[transition-state theory on optB88-vdW//r²SCAN+rVV10] hydroxylated monoclinic ZrO₂(1̄11) with 4.5 bridging OH nm⁻², reaction [C6H6N]* + MoCl5 → Cl* + [C6H6N]MoCl4* at a full inhibitor layer of aniline (bound by aniline + OH* → C6H6N* + H2O; 2.3 per nm²), 1.33 nm² periodic slab, gas held at 10 Pa (remark: not checked against measurements; from a constrained structure, not a true saddle; with estimated vibrations): lg(k/s⁻¹) for the reaction starting from the adsorbed state, 400 °C = 8.5
[PBEsol on r²SCAN+rVV10 geometries] a free-standing (11-20) film of 10 cation layers cut from wurtzite (P63mc) GaN, with 1 H2O taken up on each face per 29 Å² cell (remark: the same calculation in r2SCAN+rVV10 missed its lab check): surface formation energy (mean of both faces, relative to the crystal and free H2O at 0 K) = 0.74 J/m^2, ΔE_ads per H₂O vs. the bare slab (exothermic if negative) = -2.006 eV